First-principles data

Compound & Symmetry & Theory & Theoretical bandgap energy [eV] & measured \\
\hline
LuScTi2O7 & C2 & HSE06 & 5.41 & - \\
tetragonal aluminium arsenate & I-4, #82 & HSE03 & 6.01 & - \\
hexagonal stannic oxide & P6_222, #180 & r2SCAN & 2.59 & SnO2 (P42/mnm): band gap = 3.5 eV (n-type electrode) \\
tetragonal BiCl6K2Li & P4/mmm, #123 & GW (G0W0@PBE) & 2.70 & - \\